Computed values

[r²SCAN+rVV10] a 5-atom Ta cluster on bare TiN(111), ending in Ti, unreacted with the surface (remark: this method missed its lab check; the slab's magnetism may be an artefact): energy of the heaped or upright form less the flat-lying form = 0.98 eV
[r²SCAN-D4//ωB97X-D3(BJ)] gaseous Hf(MeCp), name: (methylcyclopentadienyl)hafnium (remark: not checked against measurements; a ground state's spin is unsure): adiabatic ionization energy = 5.78 eV